Q: What does vdW-DF give for Hf₂SnGeO₈ (C222)?
A: The E_mix (ref. HfSnO₄ and HfGeO₄, both I4̄m2) is 6.392 meV per atom.